First-principles data

| Compound | Symmetry | System | Theory | Remark | Result |
|---|---|---|---|---|---|
| Ga2O3 in the amorphous phase | - | O atom (bonded to 3 Ga; 2.88 Å from the defect) at interstitial H (charge +1; as a hydroxyl; nearest metals Ga at 2.3 Å, Ga at 2.4 Å, Ga at 2.7 Å, Ga at 2.7 Å and Ga at 3.0 Å) | DFT (r2SCAN) | such values missed their lab check; a learned potential made the glass | ¹⁷O quadrupolar coupling constant C_Q 5.15 MHz; η_Q 0.80 |
| 4H-SiC | P63mc | C on Si's site next to F on C's site, 4H polytype, charge +2, spin 1/2, on the hexagonal site of Si and the quasi-cubic site of C, about Cs symmetry, nucleus: F with 2 Si at 1.89 Å, part of the defect, 2.7 Å from the atom with the most spin | hybrid DFT (HSE06) | in a test radical the isotropic part was over 25% off the all-electron value | Fermi contact hyperfine constant for ¹⁹F 456 MHz; anisotropic ¹⁹F hyperfine constant b (A∥ = a + 2b) 7.23 MHz |
| CuPd | Pm-3m, #221 | cleavage on the (100) plane, interlayer spacing 1.49 Å at the cut, Cu termination on one face and Pd on the other | DFT (r2SCAN) | not checked against measurements | ideal work of separation to form two surfaces relaxed with (1×1) periodicity 3.75 J/m^2; ideal work of separation W_sep to create two unrelaxed surfaces 3.79 J/m^2; σ_max of the rigid traction–separation curve 23.4 GPa; separation δ at maximum traction 0.65 Å; rigid separation energy per cut bond 0.35 eV |
| SiH3CH3 on CoSi2(111), Si termination, precovered with 4.0 (Cp) per nm² | - | slab cell with a surface area of 1.49 nm² | optB88-vdW//rev-vdW-DF2 | the same calculation in rev-vdW-DF2 missed its lab check on clean surfaces; the layer has a lower arrangement that the search missed; the clean surface's cell may differ in width | shift in adsorption energy vs. the clean surface (positive if weaker) -0.12 eV |
| HfZrO4 | Pc, #7 | Rh replacing Hf (Rh_Hf), total spin moment of 1 μB in the -2 charge state and 0 μB in the -3 charge state, with a metastable structure in the -2 charge state | DFT (r2SCAN) | this method missed its lab check | (-2/-3) charge transition level above the VBM 2.81 eV; (-2/-3) charge transition level below the CBM 1.66 eV |
| WC | P-6m2, #187 | diffusion of interstitial Cl, in its stable configuration Cl displaces C and occupies its site, at the highest-energy transition state for 3D diffusion, Cl coordinated by 4 C and 4 W | DFT (r2SCAN) | rough, from a coarse k-mesh | defect relaxation volume 18.8 Å^3 |
| bare Ge(100), with buckled dimers (p(2×2)) | - | surface Ge atom (bonded to 3 Ge, and to Cl of the adsorbate; 0.6 Å below the adsorbate-free surface's top heavy atom; one of 4 alike) beside intact adsorbed MoOCl4, coverage 0.78 per nm² | r2SCAN on r2SCAN+rVV10 geometries | at best metastable, as a reacted form is lower | Q_Bader of Ge (ground state) 0.27 e; Ge Bader charge (core-hole state, incl. hole charge) 0.05 e; highest minus lowest initial-state Ge 3d5/2 core-level shift (CLS) among like atoms 0.46 eV |
| HCl-induced splitting of Al(OH)2(H2O)-OAl(OH)2(H2O) (Al2O3 model cluster) at its Al–O bond under aqueous conditions | - | pathway with the new ligand coordinating to the metal first, 3 additional explicit waters, preformed etchant complex at 1 mol/L | PBE0-D3(BJ)/SMD//B3LYP-D4 | this method missed its lab check; includes the metal's uptake of water; the metal may hold too few waters; forms with a further bridge, which can be much lower, were left out | activation free energy ΔG‡ from the isolated reactants to TS1 at 25 °C (H transfer with formation of the Al-Cl bond) -20.7 kJ mol⁻¹; G_rel of the intermediate after coordination of a new non-water ligand to the metal and before bond cleavage (25 °C, reference: separated reactants) -35.1 kJ mol⁻¹; Gibbs free energy of the product complex relative to the separated reactants at 25 °C -16.9 kJ mol⁻¹ |
| amorphous multicomponent oxide with In, Ga and Zn cations in a mole ratio of 1:4:1 | - | O atom (bonded to 3 Ga at 1.88 to 1.95 Å), non-defective cell, melt-quench realization 3 | HSE06 on r2SCAN geometries | such values missed their lab check; a learned potential made the glass | ¹⁷O quadrupolar coupling constant C_Q 4.65 MHz |
| reactant complex of the gas-phase abstraction Al(CH3CH(CH3)O)(CH3)2 + CF3 → Al(CH3C(CH3)O)(CH3)2 + CHF3 | - | doublet state | PW6B95-D3(BJ)//ωB97X-D3(BJ) | not checked against measurements | relative enthalpy at 298 K (vs. separated reactants) -14.1 kJ mol⁻¹ |
| zincblende GeSi | F-43m, #216 | Ir replacing Si (Ir_Si), modeled as ordered, charge state q = +1 | DFT (PBEsol) | from a small supercell, whose images affect the defect strongly | nearest-neighbor Ir–Ge distance (4 Ge atoms) 2.39 Å; force constant k of the Ir–Ge stretch (4 nearest Ge atoms) 9.7 eV/Å² |
| GaN | - | Mg–P defect pair (Mg_Ga–P_N), ground-state configuration in each charge state | DFT (r2SCAN) | the pair may not be bound; not checked against measurements | charge-state -1 relaxation volume, Fermi level pinned to the valence band edge 16.6 Å^3; Ω_rel for q = -1 with E_F at the conduction-band minimum 10.9 Å^3; change in formation energy per unit tensile biaxial strain in the (001) plane for charge state -1 with the Fermi level at the valence band maximum -320 meV/%; dE_f/dε (uniaxial stress ∥ [100], tensile ε > 0, q = -1, E_F = E_VBM) -108 meV/% |
| HfB2 | P6/mmm, #191 | La diffusion via vacancies, substituting for Hf, as a complex with a vacant Hf site | DFT (r2SCAN) | - | Bader charge on La at the saddle point 1.23 e; μ(La) at the transition state 0 μB; transition-state relaxation volume 16.4 Å^3; minimum La-B distance at the transition state 2.58 Å; minimum La-Hf distance at the transition state 3.10 Å |
| interstitial-type H defect near the boundary of non-crystalline Y2O3 on non-crystalline SiO2 | - | amorphous SiO2 layer, 2.0 Å away from interface 1, bonded to 1 oxygen when the charge is +1 and to 1 silicon when it is -1 | TASK | one site in one model; a metastable level in HSE06; includes a wider rearrangement of the stack; the H stays a proton, with its electrons on the stack's own atoms; not converged with the cell's size; the same calculation in HSE06 missed its lab check | E_t − E_v (0/-1), a-Y2O3 0.60 eV |
| H solute diffusion in the bcc Nb lattice | - | - | DFT (r2SCAN) | this method missed its lab check | E(substitutional H) − E(most stable H state there) 2.50 eV; E(H_i) − E(most stable H state there) 0.00 eV |
| Si-O bond breaking by HF2⁻(aq) in SiO2 modeled as a Si(OH)2F-OSi(OH)3 cluster | - | 2 additional explicit waters, etchant concentration 1 mol/L, associative mechanism, alternative to the lowest-energy path located | ωB97M-V/C-PCM//B3LYP-D4 | this method missed its lab check | Gibbs free energy of activation ΔG‡ at 25 °C for the greatest climb from the reactants or any previously reached minimum 45.4 kJ mol⁻¹ |